First-principles data

Formula  Case  Functional  Ga-P Wiberg bond order (bond to the leaving group)  Leaving P atom charge (IAO) [e]
reaction intermediate for aqueous wet-etch cleavage of the Ga-P bond in Ga(OH)₂(H₂O)-PH₂, a cluster representing GaP, by acid hydrolysis with H₃O⁺  4 further explicit waters, etchant at 1 mol/L, hydrolysis; at this point: with the bond whole and no new group other than water on the metal  ωB97M-V/SMD//B3LYP-D4  0.50  0.25